Computed values

* VMoSe₂Te₂ [P3m1]: PBE+D3(BJ) density 7.177 g/cm³, mean distance to the nearest neighbour 2.570 Å, lattice constant a 3.401 Å, lattice constant c 12.93 Å, mean distance from the V site to its 6 nearest neighbours 2.580 Å
* MnFeCoAl [F4̄3m]: MACE-MPA-0 (machine-learned potential) bulk modulus 179 GPa